First-principles data

Cu2SnSe2S (space group Cmc21, No. 36) was studied in r2SCAN, where its heat of formation equals -0.35 eV per atom.
La3AuSi3 (space group Imm2) was studied in PBEsol, where its bulk modulus K equals 76 GPa.
Within r2SCAN+rVV10, CaLa5S8 (space group I-4, No. 82) is found to have a magnetic moment of 0.00 Bohr magnetons per atom.
Ag18Bi5RhSe18 (space group P1, No. 1) was studied in HSE06, where its computed electronic band gap equals 0.30 eV.